r2SCAN predicts that tetragonal FeCo₅Ni₂ (I4/mmm) has a nearest neighbours (Co–Co) of 2.46 Å, a nearest neighbours (Fe–Co) of 2.46 Å and a nearest neighbours (Ni–Ni) of 2.46 Å. r2SCAN predicts that trigonal Zr₃Co₈Ga (P3m1) has a formation energy of -0.21 eV per atom.